With LC-ωPBE-D3(BJ)/SMD//B3LYP-D4, we obtain for Si–Si bond breaking in SiH₃–SiH₃ by the F⁻ ion in aqueous medium, a molecular cluster model of silicon (associative pathway, 6 additional explicit waters, etchant concentration 1 mol/L) (remark: this method missed its lab check; rough, as its top isn't a saddle) a Gibbs free energy of activation ΔG‡ at 25 °C for the greatest climb from the reactants or any previously reached minimum of 104.1 kJ mol⁻¹ and a log10 k (Eyring, per bond, k in s⁻¹, 25 °C, 1 M etchant) of -5.4.

With ωB97M-V/C-PCM//B3LYP-D4, we obtain for OH⁻-induced Si–N bond scission at the SiF₂-NH unit of the silicon nitride model ring SiF₂NH(SiH₂NH)₃ in water (3 additional explicit water molecules, 1 M etchant, associative mechanism, second alternative to the lowest pathway found) (remark: this method missed its lab check; ωB97M-V's Si-N barriers are far below those from measured etch rates) a Gibbs free energy of activation ΔG‡ at 25 °C for the greatest climb from the reactants or any previously reached minimum of 64.8 kJ mol⁻¹.

With LC-ωPBE-D3(BJ)/SMD//B3LYP-D4, we obtain for the aqueous cleavage of the Si-O bond of Si(OSiH3)(OH)2-OSiH3 (a cluster model of SiO2) by H3PO4 (1 further explicit water, etchant at 1 mol/L, a second alternative to the lowest path found, associative path) (remark: this method missed its lab check; a structure keeps a stray imaginary mode) a Gibbs free energy of activation ΔG‡ at 25 °C for the greatest climb from the reactants or any previously reached minimum of 79.5 kJ mol⁻¹.

Calculations on the aqueous cleavage of the Zr-O bond of Zr(OH)3-OZr(OH)3 (a cluster model of ZrO2) by H2PO4⁻ (3 further explicit waters, etchant at 1 mol/L, a path on which the metal first binds the new group) with ωB97M-V/SMD//B3LYP-D4 (remark: this method missed its lab check; the metal has fewer neighbors than in many solids, so may react far more easily than its film; the metal may hold too few waters; ωB97M-V's barriers on metals are below measured ones; forms with a further bridge, which can be much lower, were left out) yield a Gibbs free energy of activation ΔG‡ at 25 °C for the greatest climb from the reactants or any previously reached minimum of 46.2 kJ mol⁻¹ and a log10 k (Eyring, per bond, k in s⁻¹, 25 °C, 1 M etchant) of 4.7.

With r²SCAN-D4/SMD//B3LYP-D4, we obtain for the aqueous oxidation of the Si-Si bond of SiH(SiH3)F-SiH3 (a cluster model of silicon) by H2O2 with HCl (3 further explicit waters, etchant at 1 mol/L, its parts already together, multistep oxidation) (remark: this method missed its lab check) a Gibbs free energy of activation ΔG‡ at 25 °C for the greatest climb from the reactants or any previously reached minimum of 61.3 kJ mol⁻¹ and a log10 of the reaction rate per bond in 1/s from the Eyring equation at 25 °C with the preassociated etchant complex at 1 M of 2.1.

With r²SCAN-D4/SMD//B3LYP-D4, we obtain for Ti–O bond cleavage in Ti(OH)₃-OTi(OH)₃ (a cluster model of TiO₂) by HF in aqueous solution (explicit solvation by 6 further H2O, 1 mol dm⁻³ etchant, mechanism in which the metal first coordinates the new ligand) (remark: this method missed its lab check; the metal has fewer neighbors than in many solids, so may react far more easily than its film; the metal may hold too few waters; ωB97M-V's barriers on metals are below measured ones; forms with a further bridge, which can be much lower, were left out) a Gibbs free energy of activation ΔG‡ at 25 °C for the greatest climb from the reactants or any previously reached minimum of 46.1 kJ mol⁻¹ and a log10 k (Eyring, per bond, k in s⁻¹, 25 °C, 1 M etchant) of 4.7.

With ωB97M-V/C-PCM//B3LYP-D4, we obtain for H₃O⁺-assisted hydrolysis of InCl₂(H₂O)–NHIn(OH)₂(H₂O) (a cluster mimicking InN) at the In–N bond in water (explicit solvation by 3 extra waters, 1 molar etchant, hydrolytic mechanism) (remark: this method missed its lab check; the metal has fewer neighbors than in many solids, so may react far more easily than its film; the metal may hold too few waters; ωB97M-V's barriers on metals are below measured ones; forms with a further bridge, which can be much lower, were left out) a Gibbs free energy of activation ΔG‡ at 25 °C for the greatest climb from the reactants or any previously reached minimum of 74.8 kJ mol⁻¹ and a log10 k (Eyring, per bond, k in s⁻¹, 25 °C, 1 M etchant) of -0.3.

Calculations on the cleavage of the Si–O bond by aqueous F⁻ in the Si(OH)₂F-OSi(OH)₃ cluster model of SiO₂ (without additional explicit water molecules, etchant 1 mol L⁻¹, associative route) with ωB97M-V/SMD//B3LYP-D4 (remark: this method missed its lab check; with so few waters the barrier may be far off) yield a Gibbs free energy of activation ΔG‡ at 25 °C for the greatest climb from the reactants or any previously reached minimum of 67.9 kJ mol⁻¹ and a log10 k (Eyring, per bond, k in s⁻¹, 25 °C, 1 M etchant) of 0.9.

Calculations on the aqueous cleavage of the Si-H bond of Si(OH)-H on an edge of a ten-atom cage cut from silicon and capped with H, as on a (100) face (a cluster model of silicon) by acid hydrolysis with H3O⁺ (3 more waters included explicitly, 1 mol dm⁻³ etchant, proceeds directly with no adduct) with ωB97M-V/SMD//B3LYP-D4 (remark: this method missed its lab check; probably too high, as the hydronium must stay beside the bond) yield a Gibbs free energy of activation ΔG‡ at 25 °C for the greatest climb from the reactants or any previously reached minimum of 117.6 kJ mol⁻¹, a log10 k (Eyring, per bond, k in s⁻¹, 25 °C, 1 M etchant) of -7.8 and a dilute-limit log k at 25 °C (k = second-order Eyring rate constant per bond in M⁻¹ s⁻¹) of -7.8.

With LC-ωPBE-D3(BJ)/SMD//B3LYP-D4, we obtain for the attack of HF₂⁻(aq) that breaks the Sn–O bond of SnF₃-OSi(OH)₃ (a cluster representing tin silicate) (explicit solvation by 3 further H2O, 1 mol dm⁻³ etchant, mechanism in which the metal first coordinates the new ligand) (remark: this method missed its lab check; the metal has fewer neighbors than in many solids, so may react far more easily than its film; the metal may hold too few waters; ωB97M-V's barriers on metals are below measured ones; forms with a further bridge, which can be much lower, were left out) a Gibbs free energy of activation ΔG‡ at 25 °C for the greatest climb from the reactants or any previously reached minimum of 58.4 kJ mol⁻¹ and a log10 k (Eyring, per bond, k in s⁻¹, 25 °C, 1 M etchant) of 2.6.

Calculations on the SiF₃-C₆H₅ cluster (modelling a low-k film, as deposited or after a plasma) undergoing Si-C bond cleavage by OH⁻ in water (associative pathway, 3 additional explicit waters, etchant concentration 1 mol/L) with r²SCAN-D4/SMD//B3LYP-D4 (remark: this method missed its lab check) yield a Gibbs free energy of activation ΔG‡ at 25 °C for the greatest climb from the reactants or any previously reached minimum of 113.4 kJ mol⁻¹ and a log10 k (Eyring, per bond, k in s⁻¹, 25 °C, 1 M etchant) of -7.1.

Calculations on Si-Si back-bond oxidation of corner SiF-Si on an H-saturated Si10 cluster mimicking a (111) silicon face, by H₂O₂ and HF in water (stepwise oxidation mechanism, with 3 additional explicit waters, etchant as a preformed complex at 1 M) with PBE0-D3(BJ)/SMD//B3LYP-D4 (remark: this method missed its lab check) yield a Gibbs free energy of activation ΔG‡ at 25 °C for the greatest climb from the reactants or any previously reached minimum of 74.3 kJ mol⁻¹ and a log10 of the reaction rate per bond in 1/s from the Eyring equation at 25 °C with the preassociated etchant complex at 1 M of -0.2.